## (1 0 0) alpha-CdSO4 surface, t_film = 6.6 Å
HSE06@PBE results
computed E_gap: 4.62 eV